{"formula": "Ir2Co3Si10", "sg": "R-3m, #166", "xc": "PET-OMat-S (machine-learned potential)", "remark": "without LO-TO splitting", "highest-frequency Γ mode without LO–TO splitting [cm⁻¹]": 357}
{"formula": "Al9Ni", "sg": "P-6m2, #187", "xc": "MACE-MPA-0 (machine-learned potential)", "average volume per atom [Å3/atom]": 15.7}